r2SCAN+D3(BJ) gives Ga2MgSiO6 (R3) an ε(0) of 11.5.